Calculated properties

r²SCAN predicts that Re on Ti's site in Ti2AlC (space group P63/mmc) has a Re Bader charge of -0.43 e, a Re magnetic moment of 0 μB, an Ω_rel of -5.9 Å³ and a closest Re-C contact of 2.09 Å.
r²SCAN predicts that an extra Re atom in amorphous TaB2 (relaxed from the largest voids, mean over sites) (remark: a learned potential made the glass) has a Bader charge of Re at its equilibrium site of -0.04 e, a volume assigned to rhenium at rest by Bader partitioning of the charge density of 14.6 Å³, an on-site magnetic moment of rhenium in its relaxed configuration of 0 μB and a shortest Re–X distance (X = any atom), relaxed geometry of 2.11 Å.